[r2SCAN+rVV10] InAgTeS (#9): stiffness matrix element C46 = -1.1 GPa
[r2SCAN+rVV10] ThRb2Cl4F2 (#12): E_above_hull = 70 meV/atom, E_coh = 4.62 eV per atom, mass per unit volume = 3.97 g/cm³, heat of formation with spin-orbit effects included = -2.953 eV per atom
[r2SCAN+rVV10] arsenious oxide (As2O3) (#4): B/G = 1.46, v_l = 3.07 km s⁻¹, v_t = 1.83 km s⁻¹, Debye sound velocity v_D = 2.03 km s⁻¹, Debye characteristic temperature = 240 K, minimum lattice thermal conductivity κ_min = 0.59 W m-1 K-1 [experiment: As2O3 (phase not stated): Debye temperature 140 K (calorimetric, Debye fit near T = 0.3 theta)]
[r2SCAN+U] Ti9La4Si4O30 (#12): closest Si–O contact distance = 1.59 Å, closest Ti–O contact distance = 1.83 Å, closest La–O contact distance = 2.48 Å
[DFT-r2SCAN] NaTlW2O8 (P2/c): energy offset between the first and second valence bands = 0.05 eV
[DFT-r2SCAN] PtNi2Ge (#140): absorption cross section per unit volume of a small sphere in water from 400 to 700 nm = 14 μm²/μm³, absorption cross section per unit volume of a small sphere in water from 700 to 1350 nm = 2.6 μm²/μm³
[r2SCAN shifted to the HSE06 gap] SnB5O7F3 (#36): direct absorption onset at α = 1 μm⁻¹ = 6.45 eV, calculated onset energy in excess of the band gap E_g = 0.17 eV, direct absorption onset at α = 10 μm⁻¹ = 6.46 eV, α_direct at λ = 589 nm = 0.00 per μm, ideal solar cell efficiency for a 0.5 μm thick absorber with direct absorption only = 0.0 %
[DFT-r2SCAN] CuLaSrS3 (#62): energy offset between the first and second valence bands = 0.13 eV
[DFT-r2SCAN] Hg3Yb (#194): ΔH_f = -0.44 eV per atom
[DFT-r2SCAN] SnAu3Sr (#107): Re ε_r at 633 nm wavelength = -11, ε″(633 nm) = 21
[DFT-r2SCAN] Mg5I2O12 (#1): energy offset between the first and second valence bands = 0.06 eV
[DFT-r2SCAN] InHg2Eu (#225): electronic density of states at the Fermi level N(E_F) = 0.47 per eV per atom